DFT results

Crystal & Space group & System & Theory & Result & expt. \\
\hline
FePt₃ & P4/mmm & pressurized to 3 GPa & DFT (r2SCAN) & density of states within about 0.4 eV of the Fermi energy 0.698 states/eV per atom; maximum site-projected spin moment 3.519 μB & FePt3 (phase not stated) at ambient pressure: ordered moment 3.3 μB (for Fe) \\
Zr3Mo3C4Si2 & P-3m1 & - & DFT (PBE) & density of states within about 0.4 eV of the Fermi energy 0.490 states/eV per atom & - \\
Ag₉BiInSn & Amm2 & -0.75% uniaxial strain parallel to [100] & DFT (PBEsol) & density of states within about 0.4 eV of the Fermi energy 0.283 states/eV per atom; strain energy per atom 0.174 meV/atom; uniaxial stress (tension positive) -0.327 GPa & - \\
AuCuSn₂ & P3m1 & - & PW91 & density of states within about 0.4 eV of the Fermi energy 0.351 states/eV per atom & - \\